Computed values

crystal & space group & system & theory & mean atomic volume [Å3/atom] \\
\hline
TaCrMoC3 & P3m1 & - & MACE-MPA-0 (machine-learned potential) & 10.0 \\
cubic NbNiSi & F-43m, cubic & (111)-plane biaxial strain: -1.5% & PBEsol & 14.6 \\
NaLiCo2O4 & Pmm2 & - & PBEsol & 9.4 \\
CuBiOTe & P4/nmm & -0.5% biaxial strain in the (001) plane & MACE-MPA-0 (machine-learned potential) & 19.9 \\